Calculated properties

We ran rev-vdW-DF2 on the band of the C-C stretch of CH3 bonded to C (mixed with the rock of CH2 bonded to C and Ru; the higher in wavenumber of 2 such; one mode per cell) at the reacting site after the step Ru(dmbd)(CO)3 → Ru(dmbd)(CO)2* + CO* (dmbd = 2,3-dimethylbutadiene) on bare Mo(110) surface (1.1 nm² supercell) (remark: not checked against measurements; the product may have lower forms) and found that its out-of-plane IR intensity per cell is 0.0 km/mol. When the band of the symmetric Ge-Si stretch of SiH2 bonded to two Ge (one mode per cell) at the reacting site before the step SiH2* → SiH* + H* (bridging neighbouring atoms of two dimers in one row (Ge and Ge)) on otherwise bare Si(001)(2×1) capped by a single Ge layer (2.4 nm² supercell) is calculated with PBEsol (remark: not checked against measurements; less sure, as it couples to atoms that were held), the out-of-plane IR intensity per cell is 0.1 km/mol. When Mg on Si's site next to a vacancy of Si in 4H-SiC (P63mc) (on the hexagonal site of Si and the quasi-cubic site of Si, net spin 2 μB at charge -2 and 3 μB at charge -3) is calculated with r2SCAN (remark: the same atoms are lower as another defect; the spin is unsure; may be a broken-symmetry spin state; the pair isn't bound at some charges; such energies were too low in their lab check), the vertical emission energy for radiative electron capture at charge state -2 is 0.61 eV, the vertical electron photoionization energy of the defect in charge state -3 is 1.05 eV, the Eem for hole capture at q = -3 (vertical, if radiative) is 1.56 eV and the vertical excitation energy from the VBM to the defect level, initial charge state -2 is 1.99 eV. We ran DLPNO-CCSD(T)/CBS//B3LYP-D4 plus ωB97M-V/SMD solvation on acidic Ge–Si hydrolysis (cluster: GeH2(OH)-SiH3, model for: SiGe, etchant: aq. H3O⁺) (adduct-free direct pathway, 1 M etchant, 3 added explicit waters) (remark: this method missed its lab check; probably too high, as the hydronium must stay beside the bond; ωB97M-V's barriers for Ge and SiGe are far above those from measured etch rates) and found that its Δ‡G at 25 °C (greatest increase from the reactants or any preceding local minimum) is 216.5 kJ mol⁻¹ and its log10 of the Eyring rate constant per bond (s⁻¹) at 25 °C and 1 M etchant is -25.1. When the insertion reaction Sn(CH3)4 + SiF2 → Sn(SiF2CH3)(CH3)3 in the gas phase is calculated with PBE0-D3(BJ)//ωB97X-D3(BJ), the 298 K reaction enthalpy is -190.3 kJ mol⁻¹. We ran HSE06 on Si on Zr's site next to interstitial O in monoclinic ZrO2 (P21/c) (charge -1, spin 1/2, about C1 symmetry, nucleus: O with 3 Zr at 2.01 to 2.16 Å and 1 O at 2.29 Å, 2.29 Å from the atom with the most spin) (remark: this charge is never the stable one) and found that its ¹⁷O Fermi contact term is -4.86 MHz, its ¹⁷O anisotropic HFCC A_aniso (A∥ = A_iso + 2A_aniso) is -4.77 MHz, its CQ(¹⁷O) is 2.63 MHz, its asymmetry parameter η is 0.29, its spin density integrated over the atom's Voronoi cell is 0.024 electrons and its s contribution to the site's PAW-sphere spin magnetisation is 0.001 electrons. When the recoil ejection of N from the surface of free monolayer of h-BN (kick 50° from the outward normal at a random open azimuth to the N atom, which has 3 N-B bonds to the surface and is outermost, 4.06 nm² cell at 0 K, one trajectory after a recoil of 21.58 eV) is calculated with r²SCAN molecular dynamics, the atomic-sphere magnetic moment of the N at t = 49.57 fs is 1.80 Bohr magnetons. When ZnO (P63mc) with Bi on 2.78% of the Zn sites (1.2×10²¹ cm⁻³) (periodic array of neutral dopants, at the undoped r2SCAN lattice, no spin-orbit coupling) is calculated with TASK on r²SCAN geometries (remark: the same calculation in HSE06 missed its lab check), the optical effective mass along the c axis (undoped host, rigid bands, same electron concentration) is 0.447 mₑ and the m_opt,⊥c (undoped host, RBA, matched electron concentration) is 0.467 mₑ. We ran HSE06 on silicon on the carbon site near the interface of SiO2 with the polar faces of 4H-SiC (model 3) (interface 1: SiO2 on Si-face 4H-SiC(0001), depth in SiC: 0.7 Å, nearest neighbors of site: 4 Si) (remark: one site in one model; this method missed its lab check) and found that its Hubbard U of the defect level, U_eff, with q = +1 as the middle charge state is -0.09 eV. We ran rev-vdW-DF2 on IrCp(CO)2 adsorbed on Ir(111) precovered with 7.4 O per nm² (1.61 nm² surface supercell) and found that its nearest-neighbour distance from adsorbate Ir to surface Ir is 2.62 Å, its shortest C–Ir bond length between adsorbate and surface is 1.96 Å, its largest Ir-C bond length inside the adsorbate is 2.29 Å, its maximum C–C bond distance in the adsorbate is 1.44 Å and its intra-adsorbate C–O bond length is 1.18 Å. We ran r²SCAN+rVV10 on the ligand transfer F* + GaCl3 → Cl* + GaFCl2, which hands Cl to a top Si atom (originally bonded to 3 O and 1 F) on SiO2(101) (α-cristobalite) with 4.9 F nm⁻² (surface unit cell of 1.63 nm²) and found that its ZPE correction to Ea (from the adsorbed state) is -0.02 eV, its zero-point contribution to the energy of the transition state above the separated reactants is 0.00 eV, its ZPE correction to the adsorption energy before reaction is 0.01 eV and its difference in zero-point vibrational energy between the separated products and the separated reactants is -0.02 eV. We ran ωB97M-V with measured sublimation enthalpies and rev-vdW-DF2's formation energy of the solid on the reaction Ti(CH3CH(CH3)O)4(g) + 2 Al(CH3)3(g) → TiAl(s) + Al(CH3CH(CH3)O)(CH3)2(g) + 5/6 CH3CH2CH3(g) + 13/6 CH3CHCH2(g) + 1/3 CH3CCH(g) + 3 CO(g) + 6 H2(g) (remark: this method missed its lab check) and found that its enthalpy of reaction at 298 K is 8.38 eV. We ran RPBE//rev-vdW-DF2 on the surface reaction SiCl2CH3* → CH3* + SiCl2* on tetragonal MoSi2(110) (Mo/Si termination) and found that its barrier height from the adsorbed reactant to the transition state is 1.28 eV. We ran rev-vdW-DF2 on the elementary step HCOOH* → CHOH* + O* on C2H5-covered Ru(0001) with 4.9 preadsorbed C2H5 per nm² (1.02 nm² surface supercell) (remark: this method missed its lab check on clean surfaces' barriers; the layer has a lower arrangement that the search missed; the barrier may be too high, as the path starts above the reactants' lowest state; the search may have missed a lower arrangement of the layer) and found that its barrier height from the adsorbed reactant to the transition state is 1.13 eV, its transition-state energy relative to the gas-phase reactant is 0.44 eV and its TS energy shift, covered minus clean surface, gas-referenced is 0.70 eV. We ran rev-vdW-DF2 on r²SCAN+rVV10 geometries on single Co atom on freestanding 1H-MoSe2 monolayer with two adjacent Se column vacancies (four Se atoms missing) (remark: not checked against measurements; the path didn't fully converge; assumes that the spin changes freely; leaving the opening costs more) and found that its out-of-plane migration barrier through the layer from the landing site is 0.99 eV and its barrier to cross the sheet from its most stable binding site is 1.22 eV. When H interstitial in amorphous In-Zn-O (In:Zn = 1:1) (realization no. 3 of the 162-atom cell) is calculated with HSE06 (relaxed in HSE06) + transition-state theory with r²SCAN prefactors (remark: a learned potential made the glass; the activation energy is too high, to judge by measurements), the log10 D (cm²/s) at 100 °C, q = +1 is -15.6 and the log10 D (cm²/s) at 200 °C, q = +1 is -12.6.